PBEsol predicts that MgScGa₂ in P4/mmm has a resistivity times mean free path, ρλ (in the basal plane) of 15.12 10⁻¹⁶ Ω m², a resistivity times mean free path, ρλ (along c) of 13.16 10⁻¹⁶ Ω m², a Poisson's ratio (Hill average) of 0.192, a longitudinal speed of sound in a polycrystal of 5.526 km/s, a transverse speed of sound in a polycrystal of 3.412 km/s and an elastic Debye temperature of 430.6 K.
PBEsol gives Hf₂PdAu₃ in P4mm a resistivity times mean free path, ρλ (in the basal plane) of 16.54 10⁻¹⁶ Ω m², a resistivity times mean free path, ρλ (along c) of 141.3 10⁻¹⁶ Ω m² and a Poisson's ratio (Hill average) of 0.331.
PBEsol gives YAgAl in P-6m2 a resistivity times mean free path, ρλ (in the basal plane) of 20.47 10⁻¹⁶ Ω m², a resistivity times mean free path, ρλ (along c) of 16.44 10⁻¹⁶ Ω m², a Poisson's ratio (Hill average) of 0.270, a longitudinal speed of sound in a polycrystal of 4.871 km/s, a transverse speed of sound in a polycrystal of 2.735 km/s and an elastic Debye temperature of 328.8 K.
r2SCAN predicts that RhIr in P-3m1 has a resistivity times mean free path, ρλ (in the basal plane) of 4.644 10⁻¹⁶ Ω m² and a resistivity times mean free path, ρλ (along c) of 2.883 10⁻¹⁶ Ω m².
r2SCAN gives PdInSb in P3m1 a resistivity times mean free path, ρλ (in the basal plane) of 8.087 10⁻¹⁶ Ω m² and a resistivity times mean free path, ρλ (along c) of 15.53 10⁻¹⁶ Ω m².
PBEsol gives TiHfNiAu in P4mm (on the lattice of TiTaNiAu) a resistivity times mean free path, ρλ (in the basal plane) of 10.82 10⁻¹⁶ Ω m² and a resistivity times mean free path, ρλ (along c) of 17.43 10⁻¹⁶ Ω m².
r2SCAN gives Y2NO in R-3m (on the lattice of Sc2NO) a resistivity times mean free path, ρλ (in the basal plane) of 10.81 10⁻¹⁶ Ω m² and a resistivity times mean free path, ρλ (along c) of 10.64 10⁻¹⁶ Ω m².
PBEsol predicts that ordered Ba₀.₅Sr₀.₂₅Ca₀.₂₅ in P4mm has a resistivity times mean free path, ρλ (in the basal plane) of 45.89 10⁻¹⁶ Ω m², a resistivity times mean free path, ρλ (along c) of 42.06 10⁻¹⁶ Ω m² and a Poisson's ratio (Hill average) of 0.273.